First-principles data

According to r²SCAN, AlC4Sc3 (Immm) has a field gradient Vzz (Al) of 0.75 ×10²¹ V/m², a field gradient's asymmetry (Al) of 0.92, a quadrupole coupling size (Al) of 2.65 MHz, a highest NQR line (Al) of 0.710 MHz, a field gradient Vzz (C) of -0.80 ×10²¹ V/m² and a field gradient's asymmetry (C) of 0.07.